Within PBEsol, the (1 1 0) surface plane of cubic boron phosphide (8.0 Å thick film) is found to have an E_surf of 2.20 J/m2.

When Co (Fm-3m) is measured, the mean surface energy is 2.282 J/m² (high temperature, near melting point). The (0 0 1) surface plane of β-cobalt (5.2 Å thick film) was studied in SevenNet-0 (machine-learned potential), where its E_surf equals 2.50 J/m2.

The (0 1 0) surface plane of palladium diselenide [Pa3̄, no. 205] (12.7 Å thick film) was studied in CHGNet 0.3.0 (machine-learned potential), where its E_surf equals 0.04 J/m2.

The (112̄0) surface plane of cadmium tin arsenide [R3̄m, no. 166] (8.0 Å thick film) was studied in PBEsol, where its E_surf equals 0.59 J/m2.

Within PBEsol, the (112̄0) surface plane of Ga1 In2 N3 [P3m1, no. 156] (6.8 Å thick film) is found to have an E_surf of 1.40 J/m2.

Within MACE-MPA-0+D3(BJ) (machine-learned potential), the (112̄0) surface plane of ordered Cd₀.₅Hg₀.₅Se [P3m1, no. 156] (8.8 Å thick film) is found to have an E_surf of 0.33 J/m2.

Within PBE, the (0 1 0) surface plane of Ge1 N2 O1 Si1 [Cm, no. 8] (7.5 Å thick film) is found to have an E_surf of 1.80 J/m2.

Within PBE, the (101̄1) surface plane of Al3 Cu2 [P3̄m1, no. 164] (8.8 Å thick film) is found to have an E_surf of 1.00 J/m2.

The (1 1 1) surface plane of vacancy-ordered double perovskite rubidium hexachlorostannate (5.8 Å thick film) was studied in PBEsol, where its E_surf equals 0.06 J/m2.

Within PBE, the (112̄0) surface plane of ordered Cd₀.₅Hg₀.₅Te [P3m1, no. 156] (4.6 Å thick film) (remark: doubtful: it includes the strain energy of another functional's geometry) is found to have an E_surf of 0.17 J/m2.

The (1 0 0) surface plane of t-hafnium oxide (3.6 Å thick film) was studied in PBE, where its E_surf equals 0.86 J/m2.

The (101̄0) surface plane of C1 N2 Ti3 [P3̄m1, no. 164] (7.9 Å thick film) was studied in SevenNet-0 (machine-learned potential), where its E_surf equals 2.76 J/m2.

The (100) surface of PtNiGe2 [Pmn21] (3.6 Å film) was studied in LDA, where its E_surf equals 1.29 J/m2.

Within PBEsol, the (11-20) surface of CoAl2 [P-3m1] (6.9 Å film) is found to have an E_surf of 1.77 J/m2.

The (010) surface of AlBN2 [Pmc21] (20.1 Å film) was studied in MACE-MPA-0 (machine-learned potential), where its E_surf equals 2.26 J/m2.

Within PBEsol, the (110) surface of CsCl-type LiPd [Pm-3m] (6.2 Å film) is found to have an E_surf of 1.23 J/m2.

The (100) surface of AgLiS [Cmcm] (9.0 Å film) was studied in LDA, where its E_surf equals 0.44 J/m2.

The (11-20) surface of MnSb [P63/mmc] (8.0 Å film) was studied in rev-vdW-DF2 (remark: doubtful: it includes the strain energy of another functional's geometry), where its E_surf equals 1.17 J/m2.

The (1 0 0) surface plane of ε-Au₃In (4.7 Å thick film) was studied in SevenNet-0 (machine-learned potential), where its E_surf equals 0.33 J/m2.

Within PBEsol, the (0 1 0) surface plane of Si4 Ti1 V1 [Amm2, no. 38] (7.0 Å thick film) (remark: doubtful: it includes the strain energy of another functional's geometry) is found to have an E_surf of 2.10 J/m2.

Within PBE, the (112̄0) surface plane of Co1 Ni1 O2 [R3̄m, no. 166] (5.6 Å thick film) (remark: doubtful: it includes the strain energy of another functional's geometry) is found to have an E_surf of 1.34 J/m2.

The (101̄0) surface plane of Au1 Ge1 Sc1 [P6₃mc, no. 186] (7.5 Å thick film) was studied in r2SCAN (remark: doubtful: it includes the strain energy of another functional's geometry), where its E_surf equals 1.54 J/m2.

Within MACE-MPA-0 (machine-learned potential), the (0001) surface plane of ordered Hf₀.₂₅Zr₀.₇₅ [P6₃/mmc, no. 194] (5.1 Å thick film) is found to have an E_surf of 1.40 J/m2.

Within PBEsol, the (112̄0) surface plane of hexagonal nickel nitride (11.5 Å thick film) (remark: doubtful: it includes the strain energy of another functional's geometry) is found to have an E_surf of 2.38 J/m2.